Within GGA-PBEsol, the band of the Ru-O stretch of O bonded to three Ru and Ti (the lower in wavenumber of 2 such; 2 modes per cell) at the reacting site after the step Ti(NMe2)4 → Ti(NMe2)3* + NMe2* on Ru(0001), with a quarter layer of O in hcp hollows (2×2) (1.0 nm² cell) (remark: not checked against measurements; the product may have lower forms) is found to have an absolute IR intensity A per cell (E-field perpendicular to the surface) of 0.2 km/mol.
Co(CH<sub>3</sub>N(CH<sub>2</sub>)CH<sub>2</sub>CH<sub>2</sub>N(CH<sub>3</sub>)CH<sub>3</sub>)Cl<sub>2</sub> adsorbate on CoSi<sub>2</sub>(110) with mixed Co/Si termination was studied in RPBE//rev-vdW-DF2 (remark: the same calculation in rev-vdW-DF2 missed its lab check; some starts fell apart, so it may be short-lived), where its E<sub>form</sub> (ref. Co(s), CH<sub>4</sub>(g), NH<sub>3</sub>(g), HCl(g), H<sub>2</sub>(g)) equals 6.51 eV.
Within r²SCAN+rVV10, the reaction Ga(CH3)3(g) → Ga(CH3)2* + CH3* (dissociative adsorption; Ga(CH3)2 goes to the Bi atom and CH3 to the Ga atom) at two bonded surface atoms (bare Ga and bare Bi) on GaAs(110) clean surface (A = 1.35 nm² per surface cell) (remark: not checked against measurements) is found to have a ΔE<sub>ads</sub> before reaction (negative if bound) of -0.60 eV and a reaction energy from separated reactants to product of -1.11 eV.
oxidation by aqueous peracetic acid (PAA) of the Ge–Ge bond in germanium modeled as a Ge(OH)F<sub>2</sub>–GeH<sub>3</sub> cluster (stepwise oxidation mechanism, 3 additional explicit waters, etchant concentration 1 mol/L) was studied in ωB97M-V/C-PCM//B3LYP-D4 (remark: this method missed its lab check; no saddle was found, so a constrained structure stands in for it), where its free energy ΔG at 25 °C of the first activated complex, in which Ge-O forms as Ge-Ge breaks, taking the separated reactants as zero equals 52.7 kJ mol⁻¹.
Within PBEsol on r²SCAN geometries, vacancy-assisted Ag migration in ZrB<sub>2</sub> (zirconium diboride) (P6/mmm) (on the Zr sublattice, in a pair with one Zr vacancy) (remark: not checked against measurements; may not be converged with the cell's size) is found to have an impurity–vacancy binding energy (positive if attractive) of 0.06 eV.
the reaction Rh(C2H4)2(Cp)* → Rh(cyclo[CCHCHCHCH])(C2H4)2* + H* on Rh(100) was studied in harmonic transition-state theory on rev-vdW-DF2 (remark: this method missed its lab check on barriers; an adsorbate's ring lies on the surface, and has nearly left its metal; the barrier may be far too high, as the path may not begin at the reactant's lowest pose), where its log10(k<sub>f</sub>/s⁻¹) at 200 °C equals 9.4, its log10(k<sub>f</sub>/s⁻¹) at 300 °C equals 9.9, its log10(k<sub>f</sub>/s⁻¹) at 400 °C equals 10.3 and its base-10 logarithm of the per-site reverse rate constant in s⁻¹ at 300 °C and unit coverages equals 3.2.
Within r²SCAN with half a core hole, an O atom (neighbours In at 2.09 Å (which has 5 O), In at 2.09 Å (6 O), In at 2.11 Å (6 O)) in amorphous In-Zn mixed oxide with a molar In-to-Zn ratio of 5:1 (quenched, defect-free, sample ID 6, 1 eV broadening applied, energy calibrant: measured ZnO peak) (remark: such values missed their lab check; a learned potential made the glass) is found to have an O K-edge onset energy (σ = 0.25 Mb) of 531.32 eV, a center of mass of the O K-edge XAS spectrum between 528 and 548 eV of 538.54 eV, a position of the 1st of 3 absorption peaks at the O K edge of 533.4 eV, an O K-edge photoabsorption peak location (no. 2 of 3) of 537.7 eV and an O K-edge absorption peak energy (3rd of 3 peaks) of 540.6 eV.
the gas-phase ligand exchange AlH(CH3)2 + Si(CH3)3(N(CH3)2) → AlH(N(CH3)2)(CH3) + Si(CH3)4 was studied in r²SCAN-D4//ωB97X-D3(BJ) (remark: not checked against measurements), where its activation enthalpy at 298 K relative to the separated reactants on the singlet surface equals 50.3 kJ mol⁻¹.